Simulation summary

formula	space group	functional	remark	hole mass (harmonic mean over directions) [m_e]
CuMg2As2O8	P-1	r2SCAN+rVV10	doubtful	3.324